DFT results

At the HSE06 level, Ba3WO6 [R-3] shows a calculated E_gap of 4.43 eV.